According to DFT (PBEsol), the band of the antisymmetric Hf-Cl stretch of Cl bonded to Hf (2 modes per cell) at the reacting site after the step O-H* + HfCl4 → O-HfCl3* + HCl on dried amorphous SiO2 with strained, exposed Si sites and 1.4 free OH/nm² (computational cell 1.5 nm² in area) (remark: not checked against measurements; one small patch, and a learned potential made the glass; the product may have lower forms; rough, from few k-points) has an infrared intensity (per cell, summed over both in-plane directions) of 110 km/mol.